Calculated properties

When a Ga atom (bonded to 4 O; 3.75 Å from the defect) at interstitial H (charge -1; as a hydroxyl; nearest metals Zn at 2.3 Å, Zn at 2.4 Å, Zn at 2.6 Å, Ga at 2.8 Å and Ga at 3.5 Å) in amorphous In-Ga-Zn oxide (In:Ga:Zn = 1:2:1) is calculated with DFT-r2SCAN (remark: not checked against measurements; a learned potential made the glass; metals trap two of the electrons, and in HSE06 such forms are almost never as stable as charge +1; includes a lasting rearrangement of the glass; without the cell's charged background, about 0.2 eV higher per unit of positive charge; with the core hole its sign may differ), the initial-state Ga 1s binding-energy shift (relative to its element's mean in the defect-free film) is 0.80 eV and the initial-state Ga 1s binding-energy shift (relative to the same atom without the defect) is 0.28 eV. When one H2O molecule in non-crystalline LaAlO₃ (lowest-energy site in one cell, centered 2.41 Å from the nearest atom of the pristine glass, shortest contact H–O 1.53 Å) is calculated with r2SCAN on r2SCAN+rVV10 geometries (remark: not checked against measurements; a learned potential made the glass; for the intact gas, which may also react with the glass), the solution energy (from the free gas, negative if bound) is -0.89 eV. When CH₃CH₂I* → CH₂CH₂I* + H* on Ru(0001) precovered with 2.9 CH₂CHCH₂/nm² (surface cell area 1.02 nm²) is calculated with harmonic transition-state theory on rev-vdW-DF2 (remark: this method missed its lab check on clean surfaces' barriers; an adsorbed state may be short-lived), the log10 of the backward rate constant in s⁻¹ (300 °C, per site at unit coverages) is 8.2. We ran r2SCAN-D4/SMD//B3LYP-D4 on the wet-etch step in which aqueous HF₂⁻ breaks the Ge-O bond of the GeO₂ cluster model Ge(OH)₃-OGe(OH)₃ (associative pathway, 3 additional explicit waters, etchant concentration 1 mol/L) (remark: this method missed its lab check) and found that its Gibbs energy of the first intermediate relative to the separated reactants (adduct, 25 °C) is -15.7 kJ/mol.